Formula; Symmetry; Case; Theory; Volume per atom [Å³ per atom]
cubic H₈N₂ClF; F4̄3m, no. 216; under an applied pressure of 5 GPa; MS2; 7.0